Simulation summary

Ta(NtBu)(NEt2)3 adsorbed on Si(111), with one CH3 on each top Si atom, molecular adsorption, coverage 0.65 nm⁻² / r2SCAN+rVV10 (remark: not checked against measurements) / adsorption energy (negative if bound): -0.81 eV
ordered Ga0.875Al0.125As in No. 216, Ti substitutional on Al, chemically ordered alloy / DD-RSH-CAM (remark: this method missed its lab check) / highest stable charge: 1 e / lowest stable charge: -1 e
monoclinic ZrO2 in P21/c, Ge on Zr's site next to a vacancy of O, charge +1, spin 1/2, on the O site with 3 Zr at a mean 2.09 Å, about C1 symmetry, nucleus: O with 1 Ge at 2.09 Å and 3 Zr at 2.15 to 2.29 Å, 2.09 Å from the atom with the most spin / DFT-HSE06 (remark: this charge is never the stable one) / isotropic ¹⁷O hyperfine coupling a: -76.2 MHz / axial ¹⁷O hyperfine coupling b (A∥ = a + 2b): -15.7 MHz / quadrupole coupling eQVzz/h of ¹⁷O: -2.77 MHz / field-gradient asymmetry η: 0.36 / net spin on the atom (in its Voronoi cell): 0.102 electrons / net s spin on the atom (in its PAW sphere): 0.009 electrons
gas-phase abstraction Al(CH3CH(CH3)O)(CH3)2 + O → Al(CH3CH(CH3)O)(CH2)(CH3) + OH / transition-state theory with Eckart tunneling on r2SCAN-D4//ωB97X-D3(BJ) (remark: in ωB97M-V at 300 °C it's limited by collisions, so only an upper bound; overstated, as the saddle lies below the reactants; the pair may be trapped as a complex) / log10 of the rate constant in cm³ molecule⁻¹ s⁻¹ (100 °C, high-pressure limit): -9.2 / log10 of the rate constant in cm³ molecule⁻¹ s⁻¹ (200 °C, high-pressure limit): -9.2 / log10 of the rate constant in cm³ molecule⁻¹ s⁻¹ (300 °C, high-pressure limit): -9.1 / log10 of the rate constant in cm³ molecule⁻¹ s⁻¹ (400 °C, high-pressure limit): -9.1
amorphous Ga-Zn oxide (Ga:Zn = 1:2), Zn atom (bonded to 4 O at 1.96 to 2.01 Å), defect-free, quenched sample 3 / HSE06 on r2SCAN geometries (remark: such values missed their lab check; a learned potential made the glass; the sign means little, as η is near 1) / quadrupole coupling C_Q of ⁶⁷Zn: -4.6 MHz
gaseous SbH2(OSiMe3), name: dihydrido(trimethylsiloxo)antimony / G0W0@ωB97X-D3(BJ)//ωB97X-D3(BJ) (remark: not checked against measurements) / binding energy of occupied level 2 (counted from the highest, with levels of like energy grouped): 10.3 eV / binding energy of occupied level 3 (counted from the highest, with levels of like energy grouped): 10.5 eV / binding energy of occupied level 4 (counted from the highest, with levels of like energy grouped): 11.6 eV / binding energy of occupied level 5 (counted from the highest, with levels of like energy grouped): 12.4 eV / binding energy of occupied level 6 (counted from the highest, with levels of like energy grouped): 12.9 eV / binding energy of occupied level 7 (counted from the highest, with levels of like energy grouped): 13.1 eV
abstraction by Cl in the gas phase, Al(CH3CH(CH3)O)(CH3)2 + Cl → Al(CH3CH(CH2)O)(CH3)2 + HCl / CCSD(T)//ωB97X-D3(BJ) / reaction enthalpy at 298 K: 2.4 kJ/mol
layered hexagonal (held flat) Al0.67Sc0.33N with Si on 8.33% of the cation sites and C on 8.33% of the anion sites, stress-free, one quasi-random Al28Sc16Si4C4N44 cell / DFT-PBEsol (remark: not checked against measurements) / energy relative to the wurtzite phase: 100.5 meV per formula unit
TiN(001)/monoclinic HfO2(010)/TiN(001) capacitor with excess oxygen (7.5 atoms/nm²), added C atom (bonded to 1 O at 1.36 Å, 1 N at 1.42 Å and 2 Ti at 2.08 to 2.17 Å; 1.0 Å outside the electrode's outer plane) at C on O's site (1.0 Å outside the electrode's outer plane) in a stack / DFT-r2SCAN (remark: one small model of the interface; includes a wider rearrangement of the stack; atoms move off their sites) / Bader charge of C (ground state): 0.29 e
aqueous cleavage of the Si-N bond of Si(SiH3)2(NH2)-NHSiH3 (a cluster model of silicon-rich nitride) by HF with H3O⁺, associative mechanism, 3 additional explicit waters, preformed etchant complex at 1 mol/L / ωB97M-V/SMD//B3LYP-D4 (remark: this method missed its lab check; no saddle was found, so a constrained structure stands in for it) / electronic energy of the third transition state relative to the separated reactants (Si-N breaks): -103.1 kJ/mol
the sublimation 1/2 Al2(C17H32N3)2(OMe)2(Me)2(s) → AlC19H38N3O(g) (C17H32N3 has SMILES CCN(CC)C(=NC1CCCCC1)[N-]C1CCCCC1), molecular crystal, space group C2/c, 2 formula units per primitive cell / rev-vdW-DF2 (remark: this method missed its lab check on differences between like compounds; this functional's sublimation energies depend on the pseudopotentials) / static sublimation energy (no vibrations): 182.1 kJ/mol / sublimation enthalpy at 298 K: 178.5 kJ/mol
Cr solute at the Σ3 (112)[1-10] STGB in fcc Rh, one impurity atom per 0.71 nm² / DFT-PBEsol (remark: only its sign in r2SCAN was checked against measurements) / Rice-Wang change in the work of separation per solute atom (negative if embrittling) (solute at its most stable site on either fracture surface): -0.23 eV
fluorine interstitial defect in a-In-Zn-O, In/Zn = 1/1, site where it relaxes to a fluoride ion in the -1 charge state, F coordinated to Zn (2.06 Å) and In (2.12 Å), Fermi level at the CBM, relative to ½F2 / HSE06 (relaxed in HSE06) (remark: a learned potential made the glass; not checked against measurements; one site in one model; includes a lasting rearrangement of the glass) / formation energy (charge -1): -3.44 eV
gaseous SH(NEt2), name: (diethylamido)hydridosulfur / binary-encounter-Bethe (BEB) theory on G0W0 levels//ωB97X-D3(BJ) (remark: this method missed its lab check) / peak total electron-impact ionization cross section: 18.5 Å²
the gas-phase abstraction Ru(CH3)Cp(CO)2 + Cl → Ru(CH2)Cp(CO)2 + HCl / PW6B95-D3(BJ)//ωB97X-D3(BJ) (remark: the same calculation in ωB97M-V missed its lab check on transition metals' reaction enthalpies) / reaction enthalpy at 298 K: -15.5 kJ/mol
amorphous Ga-Zn oxide (Ga:Zn = 1:1), O atom (bonded to 2 Ga and 1 Zn at 1.83 to 1.98 Å), defect-free, quenched sample 4 / HSE06 on r2SCAN geometries (remark: such values missed their lab check; a learned potential made the glass) / quadrupole coupling C_Q of ¹⁷O: 4.50 MHz
Ge dangling bond (backed by two O and one Ge) with added OH near the interface of GeO2 on Ge(001) (model 2), depth in a-GeO2 = 1.2 Å, relative to interface 1 / DFT-r2SCAN (remark: one site in one model; the site was built around H, so may be tight; a lower structure may be missing; not checked against measurements) / passivation reaction energy (negative if exothermic) exchanging atoms with O2 molecules and H2 molecules (Fermi level at mid-gap of Ge): -3.69 eV / passivation reaction energy (negative if exothermic) from H2O, releasing 1/2 H2 (Fermi level at mid-gap of Ge): -1.20 eV
monoclinic HfO2 in P21/c, Ca on Hf's site next to interstitial H, net spin 1 μB at charge 0 and 0 μB at charge -1 / DD-r2SCAN (remark: one charge is never the lowest (negative U); such values missed their lab check) / effective phonon energy (charge 0, along the 0/-1 configuration coordinate): 27 meV / relaxation energy (charge -1, from the geometry of charge 0): 1.56 eV / Huang Rhys factor (charge -1, from the geometry of charge 0): 48 / effective phonon energy (charge -1, along the 0/-1 configuration coordinate): 29 meV / emission width at 0 K (electron capture at charge 0): 0.59 eV
amorphous ternary oxide containing indium and gallium in a mole ratio of 1 to 2, Ga atom (bonded to 4 O; to 5 O without the defect; 1.93 Å from the defect) at an O vacancy (charge +2; the missing O was bonded to 3 Ga; nearest metals Ga at 1.9 Å, Ga at 2.2 Å, Ga at 2.6 Å, In at 2.8 Å and Ga at 3.1 Å) / DFT-r2SCAN (remark: not checked against measurements; a learned potential made the glass; includes a lasting rearrangement of the glass; without the cell's charged background, about 0.2 eV higher per unit of positive charge; with the core hole its sign may differ) / initial-state Ga 1s binding-energy shift (relative to its element's mean in the defect-free film): 0.20 eV / initial-state Ga 1s binding-energy shift (relative to the same atom without the defect): 0.09 eV
4H-SiC(0001), with one OH on each top Si atom, ordered monolayer of the aminosilane C15H35NOSi (O-H* + R-SiMe2(NMe2) → O-SiMe2R* + HNMe2, R = 11-hydroxyundecyl) / rev-vdW-DF2 (remark: not checked against measurements; on the hexagonally stacked one of this polytype's two terraces; a small difference, which magnifies errors; at one density or more, the reference surface relaxed to a lower form) / reaction energy per added molecule (on going from 2.04 to 2.44 per nm², negative if favourable): -0.8 eV
clean Ru(0001), band of the symmetric Ru-C stretch of CH bonded to two C and Ru (mixed with the skeletal bend at CH bonded to two C and Ru; one mode per cell) at the reacting site before the step C5H5* → C5H4* + H* (earlier: Cp is adsorbed alone), A_cell = 1.0 nm² / rev-vdW-DF2 (remark: such values missed their lab check in r2SCAN+rVV10) / harmonic wavenumber: 307 cm-1
vitreous La2Si2O7, reaction La-O + H2 → La-H + H-O of one molecule with one La-O bond, one representative site: d(La–O) = 2.64 Å, attacked La neighbors 8 O, leaving O neighbors 1 Si + 3 La, ∠La–O–X = 94°, 98°, 113° from this bond / r2SCAN on r2SCAN+rVV10 geometries (remark: the same calculation in r2SCAN+rVV10 missed its lab check on reaction energies; a learned potential made the glass; other bonds change too; the search is unsure in glasses with a metal; the attacked bond doesn't fully break) / reaction energy (from the free gas and the empty glass, negative if favourable): 1.55 eV
zinc-blende AsGa, Au substitutional on Ga, charge state 0, 2 unpaired spins / DFT-PBEsol (remark: rough, as its electronic state depends on the k-points) / on-site force constant of Au (softest direction): 6.5 eV/Å² / on-site force constant of Au (intermediate direction): 6.5 eV/Å² / on-site force constant of Au (stiffest direction): 8.3 eV/Å²
t-phase ZrO2 (space group P42/nmc) with 6.25 cation% Sn, lattice-matched to the polar phase's (001) plane under -2% biaxial strain, own minimum-energy orientation, cation disorder from a single Zr30Sn2O64 SQS / r2SCAN+rVV10 (remark: this method missed its lab check) / mean static permittivity (at fixed strain): 51.5 / static permittivity normal to the film (at fixed strain, with its fourfold axis along the film's normal): 18.1 / lowest principal static permittivity (at fixed strain): 18.1 / middle principal static permittivity (at fixed strain): 59.9 / highest principal static permittivity (at fixed strain): 76.3
transformation of HCl plus Ge(OH)(SiH3)3 into H2O plus GeCl(SiH3)3 under aqueous conditions, 1 M undissociated species in pure water, implicit solvent only / r2SCAN-D4/SMD//B3LYP-D4 (remark: checked against only a few measurements) / Gibbs energy of reaction at 25 °C: -59.9 kJ/mol
amorphous ternary oxide containing indium and zinc in a mole ratio of 5 to 1, O atom (bonded to 2 In and 2 Zn; to 1 In and 2 Zn without the defect; 2.65 Å from the defect) at interstitial H (charge -1; as H on metal; nearest metals Zn at 1.7 Å, In at 1.9 Å, In at 2.3 Å, In at 3.1 Å and In at 3.4 Å) / DFT-r2SCAN (remark: not checked against measurements; a learned potential made the glass; usually not the lowest form at this charge; without the cell's charged background, about 0.2 eV higher per unit of positive charge; with the core hole its sign may differ) / initial-state O 1s binding-energy shift (relative to its element's mean in the defect-free film): -0.30 eV / initial-state O 1s binding-energy shift (relative to the same atom without the defect): 0.00 eV
thermal ALD of MoSi2 on Mo/Si-terminated tetragonal MoSi2(110) from Mo(N(CH3)2)4, then Si2H6, doses: 10 Pa for 2 s then 100 Pa for 10 s, with 5 s purges / a mean-field microkinetic model on RPBE//rev-vdW-DF2 (worse than guessing on published processes) (remark: this model missed its lab check; growth from the precursor alone may be false; the model has no sink for the precursor's carbon, so any that stays limits growth; saturation is unsure, as dense layers rebuild the surface; no growth of MoSi2; that may be false, as this functional puts deposition too far uphill) / net Mo growth per cycle (400 °C): 0.00 atoms/nm² / net Si growth per cycle (400 °C): 0.00 atoms/nm²
fluorinated β-Ga2O3(010), with 11.6 F per nm², ligand transfer F* + BCl3 → Cl* + BFCl2, which hands Cl to a top Ga atom (originally bonded to 3 F and 2 O), 1.37 nm² cell / HSE06-D3(BJ)//r2SCAN+rVV10 (remark: r2SCAN+rVV10 missed its lab check on barriers; no saddle was found; the ligand ends on another atom; the surface is metastable, as it has a lower form) / activation barrier (from the adsorbed state): 0.50 eV
reaction Al(N(CH3)2)2(acac)* → Al(N(CH3)2)(acac)* + N(CH3)2* on Al/Cu-terminated η2-CuAl(001) (axes b < c < a), acac: acetylacetonate / rev-vdW-DF2 (remark: this method missed its lab check) / activation barrier from the adsorbed reactant: 0.50 eV / energy of the transition state relative to the gas-phase reactant: -2.67 eV
formation of [Sb(C2H3O2)(OH)5]⁻ and H2O from [Sb(OH)6]⁻ and C2H4O2 in aqueous media, ligand, in any protonation state: acetate / ωB97M-V/SMD//B3LYP-D4 with 12 explicit outer waters plus a DLPNO-CCSD(T) correction found without them (remark: not checked against measurements, and ωB97M-V/SMD's mean absolute error on binding constants is 2.5 log units) / log10 of the equilibrium constant at 25 °C: 2.5
Ni(CH2CHCH2)2* → Ni(CH2CHCH2)* + CH2CHCH2* over NiSi(111) terminated by Ni and Si, CH2CHCH2 precoverage 1.7 nm⁻², lateral cell area: 1.16 nm² / rev-vdW-DF2 (remark: this method missed its lab check on clean surfaces' barriers; the layer rearranges into a higher form than its reference, and a lower one may exist) / activation barrier from the adsorbed reactant: 0.15 eV / energy of the transition state relative to the gas-phase reactant: -1.98 eV
amorphous phase of In-Ga-Zn-O with 2:3:1 cation stoichiometry, O atom (bonded to 3 Ga; 3.59 Å from the defect) at an O vacancy holding two H (charge 0; as two H on metals; the missing O was bonded to 2 In and 2 Ga; nearest metals Ga at 2.2 Å, In at 2.3 Å, In at 2.4 Å, Ga at 2.5 Å and In at 3.4 Å) / DFT-r2SCAN (remark: such values missed their lab check; a learned potential made the glass) / quadrupole coupling C_Q of ¹⁷O: 4.57 MHz / field-gradient asymmetry η: 0.56